Computed values

With GGA-PBE, we obtain for Ba3SrZr4O12 [Im-3m] (remark: doubtful: the cell and its end members may not have kept one structure) an energy of mixing ΔE_mix (reference states: BaZrO3 and SrZrO3, both in space group Pm-3m) of 0.919 meV/atom.